{"formula": "one Pt atom on free-standing graphene with a single C vacancy, at 4% biaxial tension", "case": "where it lands", "xc": "r2SCAN+rVV10", "Pt Bader charge [e]": 0.36, "site-projected moment of Pt (Hirshfeld scheme) [μB]": 0.00, "N↑ − N↓ [μB]": 0, "minimum Pt–C distance [Å]": 1.91}
{"formula": "one Pt atom on free-standing pristine monolayer GaS", "case": "where it lands", "xc": "r2SCAN+rVV10", "Pt Bader charge [e]": -0.27, "site-projected moment of Pt (Hirshfeld scheme) [μB]": 0.00, "N↑ − N↓ [μB]": 0, "minimum Pt–S distance [Å]": 2.27, "minimum Pt–Ga distance [Å]": 2.30}
{"formula": "CoSi2", "sg": "Fm-3m", "case": "Pt migration by the interstitial mechanism", "xc": "r2SCAN", "QTAIM charge of Pt in the ground-state configuration [e]": -2.32, "local magnetic moment on Pt in the most stable configuration [μB]": 0.0, "defect relaxation volume in the ground state [Å3]": 11.8, "closest Pt-Si contact in the lowest-energy structure [Å]": 2.47, "closest Pt-Co contact in the lowest-energy structure [Å]": 2.64}
{"formula": "titanium disilicide (TiSi2)", "sg": "Fddd", "case": "vacancy-assisted platinum migration, substitutional on the Si site, paired with V_Si, lattice parameters a < b < c", "xc": "r2SCAN", "QB(Pt, TS) from Bader charge analysis [e]": -1.58, "magnetic moment of Pt at the transition state [μB]": 0.0, "V_rel (saddle point) [Å3]": 6.4, "shortest Pt–Si separation in the transition-state geometry [Å]": 2.52, "shortest Pt–Ti separation in the transition-state geometry [Å]": 2.58}
{"formula": "one Pt adatom on free-standing monolayer 1H-MoS2 carrying a columnar O double substitution of S", "case": "at the relaxed adatom position", "xc": "r2SCAN+rVV10", "Pt Bader charge [e]": 0.08, "site-projected moment of Pt (Hirshfeld scheme) [μB]": 0.00, "N↑ − N↓ [μB]": 0, "minimum Pt–S distance [Å]": 2.19, "minimum Pt–Mo distance [Å]": 2.78}
{"formula": "tantalum(IV) carbide (TaC)", "sg": "Fm-3m", "case": "vacancy-assisted platinum migration, on the C sublattice, in a pair with one C vacancy", "xc": "r2SCAN", "QB(Pt, TS) from Bader charge analysis [e]": -1.22, "magnetic moment of Pt at the transition state [μB]": 0.0, "V_rel (saddle point) [Å3]": 19.4, "shortest Pt–C separation in the transition-state geometry [Å]": 2.04, "shortest Pt–Ta separation in the transition-state geometry [Å]": 2.45}
{"formula": "Cu", "sg": "Fm-3m", "case": "Pt on Cu's site at the coherent twin boundary on (111)", "xc": "r2SCAN", "QTAIM charge of Pt in the site adjacent to the fault plane [e]": -0.74, "nearest-neighbour distance of Pt at the site closest to the fault plane [Å]": 2.57, "Bader charge of Pt far from the fault [e]": -0.74, "dNN(Pt) far from the fault [Å]": 2.569, "relaxation volume at a bulk-like site far from the fault plane [Å3]": 4.8}
{"formula": "one Pt atom on a freestanding ML h-BN membrane with a tetra-vacancy (N site and its three nearest-neighbour sites empty)", "case": "at the relaxed adatom position", "xc": "r2SCAN+rVV10", "Pt Bader charge [e]": 0.88, "site-projected moment of Pt (Hirshfeld scheme) [μB]": 0.01, "N↑ − N↓ [μB]": 0, "minimum Pt–N distance [Å]": 1.90}
{"formula": "tungsten silicide (WSi2)", "sg": "I4/mmm", "case": "W-site Pt at a (110) planar stacking fault (SF), R = 1/4[1-11]", "xc": "r2SCAN", "QTAIM charge of Pt in the site adjacent to the fault plane [e]": -1.37, "nearest-neighbour distance of Pt at the site closest to the fault plane [Å]": 2.449, "Bader charge of Pt far from the fault [e]": -1.21, "dNN(Pt) far from the fault [Å]": 2.535, "relaxation volume at a bulk-like site far from the fault plane [Å3]": 3.0}
{"formula": "Ru", "sg": "P63/mmc", "case": "Pt on Ru's site at the I2 stacking fault on (0001)", "xc": "r2SCAN", "QTAIM charge of Pt in the site adjacent to the fault plane [e]": -0.57, "nearest-neighbour distance of Pt at the site closest to the fault plane [Å]": 2.684, "Bader charge of Pt far from the fault [e]": -0.57, "dNN(Pt) far from the fault [Å]": 2.671, "relaxation volume at a bulk-like site far from the fault plane [Å3]": 1.7}
{"formula": "one Pt atom on free-standing monolayer InSe with one Se vacancy in the upper face", "case": "where it lands from below", "xc": "r2SCAN+rVV10", "Pt Bader charge [e]": -0.45, "site-projected moment of Pt (Hirshfeld scheme) [μB]": 0.00, "N↑ − N↓ [μB]": 0, "minimum Pt–Se distance [Å]": 2.41, "minimum Pt–In distance [Å]": 2.54}
{"formula": "wurtzite GaN", "sg": "P63mc", "case": "interstitial Pt, charge +2, atom: Pt with 3 N at 1.81 to 2.19 Å and 4 Ga at 2.32 to 2.66 Å, part of the defect", "xc": "r2SCAN", "QTAIM atomic charge of Pt in the ground state [e]": 0.12}
{"formula": "bare Pt(111)", "case": "surface Pt atom (bonded to 9 Pt, and to Mo of the adsorbate; level with the adsorbate-free surface's top heavy atom; one of 2 alike) beside the adsorbed product of the step MoO2Cl* → MoO2* + Cl* (earlier: MoO2Cl2 dissociates at its bond to Cl), coverage 0.94 per nm²", "xc": "r2SCAN on r2SCAN+rVV10 geometries", "remark": "the program warned about the relaxation's electronic state; the product may have lower forms", "atoms-in-molecules (AIM) charge on Pt in the ground state [e]": -0.06, "Bader atomic charge q(Pt) in the core-hole final state, hole charge counted [e]": 0.01, "peak-to-peak variation of the initial-state platinum 4f7/2 shift among like atoms [eV]": 0.08}